Calculated properties

| Compound | Symmetry | Functional | Result |
|---|---|---|---|
| AgPSe₄ | P1̄ | r²SCAN+rVV10 | second-order elastic constant C11 29.3 GPa; second-order elastic constant C12 12.4 GPa; second-order elastic constant C13 14.6 GPa; second-order elastic constant C22 24.6 GPa; second-order elastic constant C23 14.1 GPa; second-order elastic constant C33 24.6 GPa |
| Ga4Al | P4/mmm | r²SCAN | second-order elastic constant C11 78.0 GPa; second-order elastic constant C12 45.7 GPa; second-order elastic constant C13 46.4 GPa; second-order elastic constant C33 118 GPa; second-order elastic constant C44 1.7 GPa; second-order elastic constant C66 10.9 GPa |